Within r²SCAN+rVV10, the etch step (*O)3SiF + H2O(g) → (*O)2SiF(OH) + *OH (H2O breaking the Si-O back bond) on amorphous SiO₂ (4.1 OH/nm²) (bonded neighbors of one Si in the initial state: F (1.59 Å), O (1.60 Å), O (1.63 Å), O (1.63 Å), lateral cell area 1.45 nm²) (remark: one patch of a glass that a learned potential made; one site of one small amorphous model; the reference surface relaxed to a lower form; the surface is metastable, as it has a lower form) is found to have a r(Si-O) at the TS, bond formed of 1.79 Å, a r(O-H) at the TS, bond formed of 1.47 Å, an O-H separation at the saddle point (bond broken in the reaction) of 1.05 Å, a Si-O separation at the saddle point (bond broken in the reaction) of 2.16 Å and an ω_imag at the TS, lower bound on its absolute value of 330 cm-1.